{"compound": "the gas-phase reaction Ga(OMe) → GaH + HCHO", "method": "ωB97M(2)//PBE0-D3(BJ)", "remark": "not checked against measurements", "heat of reaction at 298 K (ΔH, negative if exothermic) [kJ/mol]": 218.5}
{"compound": "non-crystalline In–Ga–Zn oxide with [In]:[Ga]:[Zn] = 2:3:1", "system": "O atom (neighbours Ga at 1.88 Å (which has 5 O), Ga at 1.89 Å (4 O), Zn at 2.10 Å (4 O), Zn at 2.12 Å (6 O)), defect-free, quenched sample 1", "method": "HSE06 ΔSCF on r2SCAN geometries", "remark": "not checked against measurements; a learned potential made the glass", "ΔBE(O 1s) relative to the O mean in the defect-free film [eV]": -0.09}
{"compound": "surface reaction CHCHCCH_ads → CHCHCC_ads + H_ads on single-crystal Cu(111)", "method": "r2SCAN+rVV10//rev-vdW-DF2", "remark": "the same calculation in rev-vdW-DF2 missed its lab check", "E_a from the adsorbed reactant [eV]": 1.37}
{"compound": "HfZrO4", "space_group": "Pc", "system": "W on Hf's site, net spin 1 μB at charge -3 and 0 μB at charge -4", "method": "HISS", "remark": "such values missed their lab check", "vertical excitation energy from the defect level to the CBM, initial charge state -4 [eV]": 1.59}
{"compound": "AlH2Cp adsorbed on Al/Co-terminated CoAl(110)", "method": "r2SCAN+rVV10//rev-vdW-DF2", "remark": "the same calculation in rev-vdW-DF2 missed its lab check on binding energies; the slab's lower magnetic state isn't used", "free energy of adsorption with harmonic vibrational contributions at 200 °C and 10 Pa [eV]": -3.08, "free energy of adsorption with harmonic vibrational contributions at 300 °C and 10 Pa [eV]": -2.77, "free energy of adsorption with harmonic vibrational contributions at 400 °C and 10 Pa [eV]": -2.46}
{"compound": "bare Mo(110)", "system": "reaction [C4H4N]* + Mo(CO)6 → [C4H4N]Mo(CO)5* + CO at a full inhibitor layer of pyrrole (bound by pyrrole → C4H4N* + ½ H2; 4.6 per nm²), 1.54 nm² cell", "method": "rev-vdW-DF2//r2SCAN+rVV10", "remark": "not checked against measurements", "E_TS − E(separated reactants) [eV]": 0.58, "barrier height measured from the adsorbed state [eV]": 1.07, "energy of the adsorbed products relative to the separated reactants [eV]": 0.06, "reaction energy from the separated reactants to the separated products [eV]": 0.08}
{"compound": "IrAl (CsCl prototype), Σ3 (112)[1-10] symmetric tilt grain boundary, Ti on Al site", "system": "substituting for Al 1.3 Å from the boundary plane, one solute atom per 0.88 nm²", "method": "r²SCAN", "remark": "not checked against measurements", "segregation energy relative to a substitutional site in bulk IrAl (negative = favorable segregation) [eV]": -0.05}
{"compound": "Si(100)-(2×1), with one H on each dimer atom", "system": "reaction Si-H* + HfCl4 → Si-Cl* + HfHCl3 (ligand's swap with surface hydrogen), 1.18 nm² cell", "method": "HSE06-D3(BJ)//r2SCAN+rVV10", "remark": "not checked against measurements", "ΔE‡ (from the adsorbed state) [eV]": 1.11, "saddle-point energy relative to the separated reactants [eV]": 0.46, "reverse activation energy from the adsorbed products [eV]": 0.23, "effective energy barrier including the desorption step (largest climb from any state to any later state) [eV]": 1.75}
{"compound": "a 3-atom Mo cluster on bare cubic TaN(100), distorted", "method": "PBEsol", "remark": "a soft, vacancy-free slab, unlike the real crystal; the same calculation in r2SCAN+rVV10 missed its lab check; reactions weren't searched for, so a lower one may exist", "energy of a surface-bond-breaking form relative to the ground-state intact form [eV]": -0.25}
{"compound": "bare α-Al2O3(0001)", "system": "ordered monolayer of the phosphonic acid C12H24F3O3P (R-PO(OH)2 → RPO3H* + H*, R = 12,12,12-trifluorododecyl, H* on a surface anion), 3.41 molecules per nm², 2 per cell", "method": "optB88-vdW on rev-vdW-DF2 geometries", "remark": "this kind of calculation missed its lab check; such changes were mostly too negative; protons moved, so the layer isn't quite the equation's product; includes a rearrangement of the surface", "work function change upon coating (vacuum level shift, no band bending) [eV]": 0.18}
{"compound": "the reaction MoF4* → MoF3* + F* on Si-terminated Mo5Si3(110)", "method": "harmonic transition-state theory on RPBE//rev-vdW-DF2", "remark": "the saddle is mainly another motion than the bond's breaking; further bonds break past the saddle", "200 °C forward rate constant, log10(k/s⁻¹)": 10.4, "300 °C forward rate constant, log10(k/s⁻¹)": 10.7, "400 °C forward rate constant, log10(k/s⁻¹)": 11.0, "log₁₀(k_−1/s⁻¹), reverse step, per site with θ = 1 for each reacting adsorbate, T = 300 °C": 3.6}
{"compound": "amorphous InGaZnO4 quenched at 3 K/ps", "system": "O atom (neighbours Ga at 1.82 Å (which has 4 O), Zn at 1.89 Å (3 O), In at 2.23 Å (6 O); 2.67 Å from the defect) at an O vacancy (charge 0; the missing O was bonded to 1 Ga and 2 Zn; nearest metals Zn at 1.5 Å, Ga at 1.7 Å, Zn at 1.9 Å, Zn at 3.2 Å and Zn at 3.5 Å)", "method": "r²SCAN", "remark": "such values missed their lab check; a learned potential made the glass", "¹⁷O quadrupole coupling C_Q (eQV_zz/h) [MHz]": 5.06, "asymmetry η_Q of the quadrupole coupling tensor": 0.54}
{"compound": "bare Ru(0001)", "system": "reaction C4H9S* → C4H8 + SH* at a full inhibitor layer of butanethiol (bound by BuSH → C4H9S* + ½ H2; 5.7 per nm²), 1.57 nm² cell", "method": "transition-state theory on optB88-vdW//r2SCAN+rVV10", "remark": "r2SCAN+rVV10 missed its lab check on layers' densities and losses; a lower path may exist; with estimated vibrations", "forward activation energy from the Arrhenius equation at 250 °C [eV]": 1.52, "base-10 logarithm of the forward rate constant in s⁻¹ at 250 °C": -1.6}
{"compound": "reaction AlH3(N(CH3)3)* → AlH3* + N(CH3)3* on Al/Ni-terminated NiAl(110) precovered with 8.5 CO per nm²", "system": "0.94 nm² cell", "method": "rev-vdW-DF2", "remark": "this method missed its lab check on clean surfaces' barriers; only an estimate, as no saddle converged", "E_a from the adsorbed reactant [eV]": 1.28, "transition-state energy referenced to the vapor-phase reactant [eV]": 0.45}
{"compound": "H segregated at the Σ3 (112)[1-10] symmetric tilt grain boundary in fcc Al", "system": "one solute atom per 0.78 nm²", "method": "r²SCAN", "remark": "not checked against measurements", "surface segregation energy from an interstitial site in bulk Al, solute at its most stable site on either fracture surface (negative if bound) [eV]": -0.82}
{"compound": "single gas-phase pair of neutral Li and Sr atoms", "system": "lowest electronic state found, the interaction energy over the bare nuclei's repulsion", "method": "scalar-relativistic r2SCAN", "remark": "not checked against measurements", "interatomic screening function at 2.4 Å separation": 0.00112, "interatomic screening function at 2.6 Å separation": 0.000689, "interatomic screening function at 2.8 Å separation": 0.000151, "interatomic screening function at 3 Å separation": -0.000327}
{"compound": "zircon-type HfSiO4", "system": "hafnium vacancy, net spin 1 μB at charge -1 and 0 μB at charge -2", "method": "HSE06", "remark": "one charge is never the lowest (negative U); such values missed their lab check", "relaxation energy in charge state -1, from the equilibrium geometry of charge state -2 [eV]": 1.08, "Huang-Rhys parameter for charge state -1, from the relaxed geometry of charge state -2": 26, "effective phonon energy at charge -1, -1/-2 configuration coordinate [meV]": 34, "relaxation energy in charge state -2, from the equilibrium geometry of charge state -1 [eV]": 1.52, "Huang-Rhys parameter for charge state -2, from the relaxed geometry of charge state -1": 32, "effective phonon energy at charge -2, -1/-2 configuration coordinate [meV]": 42}
{"compound": "Hf0.5Zr0.5O2 (monoclinic, P21/c)", "system": "clamped to the polar phase's (111) plane at -2% biaxial strain, in its own lowest orientation, one quasi-random Hf16Zr16O64 cell", "method": "LDA", "remark": "not checked against measurements; the monoclinic phase is strongly distorted", "short lattice constant of the pseudocubic cell [Å]": 4.996, "median of the three pseudocubic lattice parameters [Å]": 5.113, "length of the longest pseudocubic cell edge [Å]": 5.293}
{"compound": "orthorhombic GeSe", "system": "tin dopant on a germanium site", "method": "DD-RSH-CAM", "only stable charge state q [e]": 0.00}
{"compound": "gas-phase reaction [InMe2(OH)]2 → 2 InMe2(OH)", "method": "r2SCAN-D4//PBE0-D3(BJ)", "remark": "not checked against measurements", "enthalpy of dissociation at 298 K [kJ/mol]": 201.0}
{"compound": "(001)-oriented rock-salt SrO/BaO superlattice", "system": "2 and 2 cation planes in turn, stress-free, space group P4/nmm", "method": "r2SCAN+rVV10", "remark": "not checked against measurements", "effective number of nearest neighbors around Ba": 5.8, "largest Ba displacement magnitude u_max from ideal positions [Å]": 0.08, "largest O displacement magnitude u_max from ideal positions [Å]": 0.19}
{"compound": "the aqueous equilibrium [Cu(H2O)6]²⁺ + C3H3NS ⇌ [Cu(C3H3NS)(H2O)5]²⁺ + H2O", "system": "ligand, in any protonation state: thiazole", "method": "LC-ωPBE-D3(BJ)/SMD//B3LYP-D4 with no outer waters", "remark": "the same calculation in ωB97M-V/SMD missed its lab check; the method's mean absolute error on like measurements is 8.8 log units", "log10 of the complex formation constant at 25 °C": 4.5}
{"compound": "gas-phase dissociative ionization e⁻ + AlCl3(NHMe2) → AlCl3⁺ + HNMe2 + 2 e⁻", "method": "B2GP-PLYP-D3(BJ)//ωB97X-D3(BJ)", "remark": "not checked against measurements", "0 K thermochemical threshold energy [eV]": 13.28}
{"compound": "gaseous TaO2(OH)", "system": "name: hydroxodioxotantalum", "method": "ωB97M-V//ωB97X-D3(BJ)", "E(cation, optimized) − E(cation, neutral geometry) [eV]": -0.42, "energy of the optimised anion relative to the vertically formed anion [eV]": -0.13}
{"compound": "bare Mo(110) versus amorphous Si3N4 with 4.3 NH2 and 4.3 NH per nm²", "system": "initial uptake of bis(ethylbenzene)molybdenum after the inhibitor acetic acid (100 Pa; a full layer wherever it stays), precursor at 10 Pa", "method": "transition-state theory on rev-vdW-DF2//r2SCAN+rVV10 (no better than guessing on published processes)", "remark": "this method missed its lab check on sticking probabilities; first steps on ideal surfaces, not a film's selectivity; one patch of a glass that a learned potential made; the slab has a lower form; this approach missed its lab check on selectivity; uptake on Si3N4 is rough", "log10(R_Mo(110)/R_Si3N4) for uptake at 150 °C": 3.0}
{"compound": "tin on the boron site in freestanding monolayer h-BN", "method": "dielectric-dependent range-separated hybrid r2SCAN", "upper end of the range of stable charges [e]": 1, "lower end of the range of stable charges [e]": -1}
{"compound": "ZnEt2 adsorbed on hydroxylated anatase TiO2(001), with 4.7 terminal OH per nm²", "system": "coverage 0.78 per nm², intact", "method": "RPA+rSE@PBEsol//r2SCAN+rVV10", "remark": "not checked against measurements; the real surface's reconstruction is left out", "E_ads (negative for stable adsorption) [eV]": -0.80}
{"compound": "bond scission of adsorbed SiFN(CH3)2 that gives N(CH3)2* and SiF* on the Si-terminated (111) surface of NiSi2", "method": "harmonic transition-state theory on optB88-vdW//rev-vdW-DF2", "remark": "the same calculation in rev-vdW-DF2 missed its lab check on barriers", "200 °C forward rate constant, log10(k/s⁻¹)": 9.0, "300 °C forward rate constant, log10(k/s⁻¹)": 9.9, "400 °C forward rate constant, log10(k/s⁻¹)": 10.5, "log₁₀(k_−1/s⁻¹), reverse step, per site with θ = 1 for each reacting adsorbate, T = 300 °C": 10.7}
{"compound": "O interstitial at the Σ9 (221)[1-10] symmetric tilt GB of RuAl (CsCl structure)", "system": "3.75 solute atoms per nm²", "method": "r2SCAN + Landauer transport", "remark": "this method missed its lab check on pure metals' clean boundaries; may not be converged", "solute-induced increase in specific grain boundary resistance [fΩ m²]": 0.368, "areal resistance [fΩ m²]": 1.22, "R̄ [%]": 62.7, "ballistic Landauer conductance per unit area [×10¹⁵ S/m²]": 0.5145}
{"compound": "bare (001) face of TiSi2 in the C54 structure (Strukturbericht notation)", "system": "reaction Ru(tmm)(CO)3 → Ru(tmm)(CO)2* + CO* (Ru(tmm)(CO)3 = tricarbonyl(trimethylenemethane)ruthenium) at a full inhibitor layer of acetylacetone (enol) (bound by Hacac → C5H7O2* + H*; 2.6 per nm²), 1.57 nm² cell, gas at 10 Pa", "method": "transition-state theory on r2SCAN+rVV10", "remark": "not checked against measurements; a higher saddle may lie on the way; from a constrained structure, not a true saddle; the inhibitors move aside, over an unknown barrier; the slab has a lower form; with estimated vibrations", "log10 of the first-order pre-exponential factor for reaction of the adsorbed species in s⁻¹ at 250 °C": 11.4, "log10 of the rate constant from the adsorbed state in s⁻¹ at 250 °C": -9.8}
{"compound": "GaMe3 adsorbed on a free monolayer of WSe2", "system": "coverage 0.66 per nm², intact", "method": "RPBE-D3//r2SCAN+rVV10", "remark": "not checked against measurements", "E_ads (negative for stable adsorption) [eV]": -0.59}
{"compound": "amorphous HfO2 with 6.7 OH per nm²", "system": "reaction C6H6N* + H* → aniline at a full inhibitor layer of aniline (bound by aniline + OH* → C6H6N* + H2O; 4.2 per nm²), 1.19 nm² cell", "method": "optB88-vdW//r2SCAN+rVV10", "remark": "r2SCAN+rVV10 missed its lab check on layers' densities and losses; one patch of a glass that a learned potential made", "energy of reaction to the adsorbed products [eV]": -0.50}